Calculated properties

We ran r²SCAN on rhombohedral Cr2GeVS6 (R3) and found that its shear modulus of elasticity is 56.1 GPa, its elastic modulus is 141 GPa, its Poisson's ratio is 0.25, its theoretical density is 3.99 g/cm3, its bulk modulus B is 95.2 GPa and its AU is 0.28.
When cubic V6AlGe (vanadium aluminum germanide) (Pm-3) is calculated with r²SCAN, the shear modulus of elasticity is 56.4 GPa, the elastic modulus is 153 GPa, the Poisson's ratio is 0.36, the theoretical density is 6.24 g/cm3, the bulk modulus B is 184 GPa and the AU is 0.65.
We ran r²SCAN+rVV10 on monoclinic Bi4Se5S (C2/m) and found that its shear modulus of elasticity is 20.4 GPa, its elastic modulus is 51.2 GPa, its Poisson's ratio is 0.25, its theoretical density is 7.06 g/cm3, its bulk modulus B is 31.0 GPa and its AU is 1.5.
When Zr5Ge3P (P63/mcm) is calculated with r²SCAN, the shear modulus of elasticity is 88.5 GPa, the elastic modulus is 217 GPa, the Poisson's ratio is 0.23, the theoretical density is 6.93 g/cm3, the bulk modulus B is 131 GPa and the AU is 0.15.
When monoclinic intermetallic Y2Rh2Al (C2/c) is calculated with r²SCAN, the shear modulus of elasticity is 32.6 GPa, the elastic modulus is 88.8 GPa, the Poisson's ratio is 0.36, the theoretical density is 6.76 g/cm3, the bulk modulus B is 108 GPa and the AU is 0.84.
We ran r²SCAN on WPd6Cu (P4/mmm) and found that its shear modulus of elasticity is 83.9 GPa, its elastic modulus is 222 GPa, its Poisson's ratio is 0.32, its theoretical density is 12.7 g/cm3, its bulk modulus B is 207 GPa and its AU is 1.1.
When Y5Se5S2 (C2/m) is calculated with r²SCAN+rVV10, the shear modulus of elasticity is 37.7 GPa, the elastic modulus is 97.0 GPa, the Poisson's ratio is 0.29, the theoretical density is 5.05 g/cm3, the bulk modulus B is 75.5 GPa and the AU is 0.38.
Experiment gives Pb3O4 (P42/mbc) a density of 9.1 g/cm³ (298 K). When Pb3O4 (Pbam) is calculated with r²SCAN, the shear modulus of elasticity is 24.2 GPa, the elastic modulus is 61.2 GPa, the Poisson's ratio is 0.27, the theoretical density is 9.55 g/cm3, the bulk modulus B is 38.8 GPa and the AU is 1.7.
When tetragonal intermetallic RhZn4 (I4/m) is calculated with r²SCAN, the shear modulus of elasticity is 44.2 GPa, the elastic modulus is 120 GPa, the Poisson's ratio is 0.35, the theoretical density is 8.89 g/cm3, the bulk modulus B is 133 GPa and the AU is 2.5.
When C12H16K2N12O16Zn (C2/m) is calculated with r²SCAN+rVV10, the shear modulus of elasticity is 11.6 GPa, the elastic modulus is 31.3 GPa, the Poisson's ratio is 0.34, the theoretical density is 2.17 g/cm3, the bulk modulus B is 27.1 GPa and the AU is 9.1.
When rhombohedral intermetallic Mg4Pd5Sn4 (R3m) is calculated with r²SCAN, the shear modulus of elasticity is 34.6 GPa, the elastic modulus is 92.5 GPa, the Poisson's ratio is 0.34, the theoretical density is 7.21 g/cm3, the bulk modulus B is 94.6 GPa and the AU is 0.14.
When Ti5MoIr6 (Immm) is calculated with r²SCAN, the shear modulus of elasticity is 117 GPa, the elastic modulus is 304 GPa, the Poisson's ratio is 0.30, the theoretical density is 13.9 g/cm3, the bulk modulus B is 257 GPa and the AU is 0.20.
When tetragonal ScNiTeO6 (P4_2nm) is calculated with r²SCAN+U, the shear modulus of elasticity is 64.6 GPa, the elastic modulus is 172 GPa, the Poisson's ratio is 0.33, the theoretical density is 5.46 g/cm3, the bulk modulus B is 165 GPa and the AU is 1.1.
We ran r²SCAN+rVV10 on monoclinic Bi4Te5Se (C2/m) and found that its shear modulus of elasticity is 18.1 GPa, its elastic modulus is 45.5 GPa, its Poisson's ratio is 0.25, its theoretical density is 7.37 g/cm3, its bulk modulus B is 29.4 GPa and its AU is 0.97.
When orthorhombic intermetallic HfCoZn (Cmcm) is calculated with r²SCAN, the shear modulus of elasticity is 77.0 GPa, the elastic modulus is 199 GPa, the Poisson's ratio is 0.29, the theoretical density is 11.3 g/cm3, the bulk modulus B is 161 GPa and the AU is 0.32.
We ran r²SCAN on ScZr5P6 (C2/m) and found that its shear modulus of elasticity is 81.5 GPa, its elastic modulus is 204 GPa, its Poisson's ratio is 0.25, its theoretical density is 5.13 g/cm3, its bulk modulus B is 135 GPa and its AU is 1.1.
We ran r²SCAN+rVV10 on monoclinic C6H11NO4 (C2) and found that its shear modulus of elasticity is 10.4 GPa, its elastic modulus is 26.1 GPa, its Poisson's ratio is 0.25, its theoretical density is 1.50 g/cm3, its bulk modulus B is 14.2 GPa and its AU is 1.9.
We ran r²SCAN on SrMgIn2 (Pnma) and found that its shear modulus of elasticity is 25.8 GPa, its elastic modulus is 63.4 GPa, its Poisson's ratio is 0.23, its theoretical density is 5.08 g/cm3, its bulk modulus B is 38.9 GPa and its AU is 0.23.
When GeI2 (R-3m) is calculated with r²SCAN+rVV10, the shear modulus of elasticity is 9.9 GPa, the elastic modulus is 25.0 GPa, the Poisson's ratio is 0.27, the theoretical density is 5.06 g/cm3, the bulk modulus B is 17.1 GPa and the AU is 1.2.
We ran r²SCAN on cubic intermetallic TaWCr2 (Fm-3m) and found that its shear modulus of elasticity is 109 GPa, its elastic modulus is 288 GPa, its Poisson's ratio is 0.32, its theoretical density is 13.8 g/cm3, its bulk modulus B is 267 GPa and its AU is 0.52.
When orthorhombic SrSbS3 (Pnma) is calculated with r²SCAN, the shear modulus of elasticity is 30.0 GPa, the elastic modulus is 76.7 GPa, the Poisson's ratio is 0.28, the theoretical density is 4.35 g/cm3, the bulk modulus B is 58.1 GPa and the AU is 0.27.
When Mg2Al3CrS8 (R-3m) is calculated with r²SCAN, the shear modulus of elasticity is 39.3 GPa, the elastic modulus is 103 GPa, the Poisson's ratio is 0.30, the theoretical density is 2.76 g/cm3, the bulk modulus B is 87.5 GPa and the AU is 1.2.
Experiment gives ZnO2H2 (P212121) a density of 3.053 g/cm³ (ε). We ran r²SCAN on epsilon-ZnO2H2 and found that its shear modulus of elasticity is 17.1 GPa, its elastic modulus is 45.5 GPa, its Poisson's ratio is 0.33, its theoretical density is 3.15 g/cm3, its bulk modulus B is 45.1 GPa and its AU is 0.32.
We ran r²SCAN+rVV10 on Cu2MnSiTe4 (I-42m) and found that its shear modulus of elasticity is 22.4 GPa, its elastic modulus is 59.3 GPa, its Poisson's ratio is 0.33, its theoretical density is 5.57 g/cm3, its bulk modulus B is 56.5 GPa and its AU is 0.76.
We ran r²SCAN on tetragonal intermetallic Rh5Sn7 (I4mm) and found that its shear modulus of elasticity is 60.7 GPa, its elastic modulus is 158 GPa, its Poisson's ratio is 0.30, its theoretical density is 9.46 g/cm3, its bulk modulus B is 132 GPa and its AU is 0.14.
We ran r²SCAN on Ba3Au4Ga4 (Immm) and found that its shear modulus of elasticity is 16.9 GPa, its elastic modulus is 45.9 GPa, its Poisson's ratio is 0.36, its theoretical density is 8.64 g/cm3, its bulk modulus B is 54.5 GPa and its AU is 0.26.
We ran r²SCAN+rVV10 on trigonal Mg2Al2Se5 (magnesium aluminum selenide) (P-3m1) and found that its shear modulus of elasticity is 22.4 GPa, its elastic modulus is 56.7 GPa, its Poisson's ratio is 0.27, its theoretical density is 3.97 g/cm3, its bulk modulus B is 37.5 GPa and its AU is 1.3.
When Ca2AuGa5 (Cmcm) is calculated with r²SCAN, the shear modulus of elasticity is 34.7 GPa, the elastic modulus is 88.0 GPa, the Poisson's ratio is 0.27, the theoretical density is 6.39 g/cm3, the bulk modulus B is 62.2 GPa and the AU is 0.07.
We ran r²SCAN on La3NiGa (C2/m) and found that its shear modulus of elasticity is 13.1 GPa, its elastic modulus is 35.8 GPa, its Poisson's ratio is 0.37, its theoretical density is 6.90 g/cm3, its bulk modulus B is 42.2 GPa and its AU is 2.3.
When monoclinic BiLa3AsO (P2_1/m) is calculated with r²SCAN+rVV10, the shear modulus of elasticity is 32.4 GPa, the elastic modulus is 80.9 GPa, the Poisson's ratio is 0.25, the theoretical density is 6.52 g/cm3, the bulk modulus B is 53.1 GPa and the AU is 0.71.
When tetragonal Cs2GeCl5F (I4mm) is calculated with r²SCAN+rVV10, the shear modulus of elasticity is 8.2 GPa, the elastic modulus is 20.8 GPa, the Poisson's ratio is 0.27, the theoretical density is 3.50 g/cm3, the bulk modulus B is 15.0 GPa and the AU is 0.42.
We ran r²SCAN+rVV10 on tetragonal InSn3Te4 (indium tin telluride) (P4/mmm) and found that its shear modulus of elasticity is 24.6 GPa, its elastic modulus is 62.8 GPa, its Poisson's ratio is 0.27, its theoretical density is 6.52 g/cm3, its bulk modulus B is 46.5 GPa and its AU is 2.8.